DFT results

| Compound | Case | Functional | Remark | Log10 of the forward rate constant in s⁻¹ (200 °C) | Log10 of the forward rate constant in s⁻¹ (300 °C) | Log10 of the forward rate constant in s⁻¹ (400 °C) | Log10 of the backward rate constant in s⁻¹ (300 °C, per site at unit coverages) |
|---|---|---|---|---|---|---|---|
| loss of one F atom from adsorbed CF₃C(O)O to the Ir(111) surface, leaving CF₂C(O)O* and F*, at an oxygen precoverage of 5.8 atoms per nm² | slab area 1.03 × 10⁻¹⁴ cm² per cell | harmonic transition-state theory on rev-vdW-DF2 | this method missed its lab check on clean surfaces' barriers | -9.4 | -5.5 | -2.7 | 0.0 |